DFT-PBEsol gives the band of the Si-O stretch of OH bonded to Si (mixed with the motion of the slab's own bonds; 5 modes per cell) at the reacting site after the step O-SiMe3* + Al2Me6 → O-Al2Me5* + SiMe4 (earlier: SiMe3(NMe2) binds at O-H and loses NMe2 as HNMe2) on α-cristobalite SiO2(101) with 4.9 single silanols per nm² (1.6 nm² cell) (remark: such values missed their lab check in r2SCAN+rVV10; the product may have lower forms) an ω_harm (intensity-weighted mean) of 954 cm⁻¹.